Crystal & Space group & Method & Formation energy [eV per atom] \\
\hline
Si2OBr6 & P42nm & r²SCAN & -1.24 \\
CaB2O3F2 & P31m & GGA-PBE & -2.88 \\
LuHfNbO6 & P1 & r²SCAN & -3.50 \\
ScMn6Ga2Ge4 & P6/mmm & GGA-PBE & -0.25 \\
ZnGeF6 & P4_2nm & HSE & -2.54 \\
NaY(CO3)2 & P-6c2 & r²SCAN & -2.25 \\
NaMnPO4·H2O & P2_1 & r2SCAN+U+rVV10 & -2.02 \\
KCaH3 & Pnma & GGA-PBE & -0.38 \\
RaPd2As2 & I4/mmm & r²SCAN & -0.75 \\
CuWPN4 & I-4 & GGA-PBE & -0.09 \\
Li3PtGe & P-6 & r²SCAN & -0.30 \\
Rb2CoMnO4 & I-4 & r2SCAN+U & -1.61 \\